HSE06@PBE gives trigonal CdMgS2 (space group P3m1) (lattice parameters set to MgCdSe2 values) a theoretical smallest direct gap of 2.369 eV.

HSE06@PBE gives K4SbTaO6 (space group P3) (-3% uniaxial strain along [0001]) a theoretical smallest direct gap of 4.456 eV.